Computed values

Formula  Space group  Functional  Remark  Result
LiGaUBr6  P-31c  r2SCAN+U  -  depth of the other spin channel's band edge below the valence band maximum 0.03 eV; width of the fully spin-polarized energy window above the CBM 1.09 eV
Ta2Pd9Al  P4/mmm  DFT (r2SCAN)  metallic, and in good metals electrons carry most of the heat  ratio of bulk to shear moduli (K/G) 2.50; vl 5.07 km s⁻¹; transverse sound velocity 2.59 km s⁻¹; Debye-averaged speed of sound 2.90 km s⁻¹; Debye characteristic temperature 350 K; theoretical minimum κL 0.94 W/(m·K)
LaRuP  P213  DFT (r2SCAN)  -  minimum Ru–P interatomic distance 2.29 Å; minimum La–P interatomic distance 3.07 Å
Cr3Ga  Fm-3m  DFT (r2SCAN)  -  theoretical VBM–CBM gap 0.00 eV
LaAsS  Pnma  DFT (r2SCAN)  -  VB1–VB2 splitting 0.00 eV
Y5Fe2B6  R-3m  DFT (r2SCAN)  -  single-crystal elastic constant C11 236 GPa; single-crystal elastic constant C12 29.4 GPa; single-crystal elastic constant C13 40.2 GPa; single-crystal elastic constant C33 106 GPa; single-crystal elastic constant C44 53.0 GPa; single-crystal elastic constant C14 0.4 GPa
KV6O11  P21  r2SCAN+U  -  effective mass of holes at 14° to the bc-plane normal 3.0 m_0; valence-band hole effective mass at an angle of 14° to c 4.1 m_0; effective hole mass parallel to b 14 m_0
VFePd6  P4/mmm  DFT (r2SCAN)  -  plasma energy ħω_p 3.45 eV; r.m.s. Fermi speed 3.23 ×10⁵ m/s; resistivity–mean free path product (ρλ) 15.5 ×10⁻¹⁶ Ω m²; smallest principal plasma frequency 2.08 eV; largest intraband plasma frequency 3.96 eV; figure of merit ρλ along the optimal transport axis 12.0 ×10⁻¹⁶ Ω m²